DFT results

1. amorphous indium gallium zinc oxide with an atomic ratio of In:Ga:Zn = 1:1:4, O atom (bonded to 1 In, 1 Ga and 1 Zn; 3.72 Å from the defect) at interstitial H (charge -1; as H on metal; nearest metals Ga at 1.6 Å, In at 2.2 Å, Zn at 2.5 Å, In at 3.4 Å and Ga at 3.5 Å): LAK on r2SCAN geometries (remark: such values missed their lab check; a learned potential made the glass; usually not the lowest form at this charge; includes a lasting rearrangement of the glass) C_Q (e²qQ/h) of ¹⁷O 3.75 MHz
2. Ca adatom on freestanding N-doped divacancy graphene with 4 N atoms substituted at the vacancy edge, at the relaxed adatom position: r2SCAN+rVV10 electrons lost by Ca according to Bader charge analysis 1.53 e, Hirshfeld magnetic moment of Ca 0.00 μB, net spin moment 0 μB, nearest-neighbor Ca–N distance 2.25 angstrom
3. zinc-blende SiC (3C, F-43m) with 6.25% Bi substitution on the C sublattice (3.0×10²¹ dopants/cm³), neutral dopants arranged periodically, fixed undoped r2SCAN cell, without spin-orbit interaction: HSE06 on r2SCAN geometries (remark: not checked against measurements) theoretical intrinsic band gap of the host material 2.223 eV
4. the gas-phase dissociative electron attachment e⁻ + SnF2(NH2) → SnF(NH2)⁻ + F: PBE0-D3(BJ)//ωB97X-D3(BJ) (remark: not checked against measurements) reaction threshold energy from thermochemistry at 0 K 2.33 eV
5. gaseous InH3(CO), name: carbonyltrihydridoindium: PBE0-D3(BJ)//ωB97X-D3(BJ) (remark: not checked against measurements) IP_vert 10.09 eV, adiabatic ionization energy (cation is a weakly bound complex of fragments) 9.14 eV, adiabatic electron affinity (AEA) 0.78 eV, vertical photodetachment energy of the anion 1.63 eV
6. N-terminated (10-11) surface of ε-phase TaN with a layer of adsorbed Cl atoms, lateral cell area: 1.12 nm²: r2SCAN+rVV10//rev-vdW-DF2 (remark: not checked against measurements; the surface itself rearranges) adlayer formation energy per adsorbate at 10.7/nm², with gas-phase Cl2 as the reference state -2.36 eV, adlayer formation energy per adsorbate at 12.5/nm², with gas-phase Cl2 as the reference state -1.98 eV
7. CoSi2 (Fm-3m), free-standing (111) nanofilm (thickness 0.51 nm), 5 atomic planes, both surfaces truncated at the Si plane 1.53 Å above the next Si plane, current in the [10-1] direction at 300 K: DFT (r2SCAN) (remark: not checked against measurements) conductance per unit width in the ballistic limit 5.81 G₀/nm, specific ballistic conductance Gb/A 0.881 ×10¹⁵ S/m², ballistic conductance per area normalized to the bulk value 1.10, conductivity normalised by its bulk value at the same constant τ 0.927
8. baddeleyite-type HfO2, interstitial palladium atom (Pd_{i}), at the energy minimum of the migration path: DFT-PBEsol (remark: not checked against measurements) defect relaxation volume for q = 0 10.1 Å^3
9. the Σ3 (112)[1-10] symmetric tilt grain boundary in rock-salt TaC: DFT (r2SCAN) (remark: not checked against measurements) work of separation relative to the crystal's relaxed free surfaces 4.62 J/m^2, ideal work of cleavage of the bulk crystal on the GB planes 6.76 J/m^2
10. Cl diffusion along the Σ3 (111)[1-10] symmetric tilt grain boundary in bcc W: RPBE (remark: the same calculation in r2SCAN missed its lab check) solute segregation energy from the preferred site in bulk tungsten (negative for binding) -2.00 eV
11. amorphous InGaZnO4 of low density (4.75 g/cm³), O atom (bonded to 2 In, 1 Ga and 1 Zn at 1.93 to 2.26 Å), defect-free, quenched sample 7: LAK on r2SCAN geometries (remark: such values missed their lab check; a learned potential made the glass) C_Q (e²qQ/h) of ¹⁷O 2.08 MHz
12. shorted MIM structure with ruthenium-terminated RuAl(001) plates and a (001)-oriented P4mm PbTiO3 insulator, 17 cation layers, TiO2-terminated, CsCl-type RuAl strained to match the film, abrupt interfaces, single domain: PBEsol with a finer k-mesh on r2SCAN+rVV10 geometries (remark: the same calculation in r2SCAN+rVV10 missed its lab check; the electrode is strained by up to 8.0%; carriers spilled into the film in r2SCAN+rVV10, so barriers and fields reflect a pinned band edge, not the interface; includes any change in the interface's bonding) Φn(P away from electrode) − Φn(P toward electrode) 0.68 eV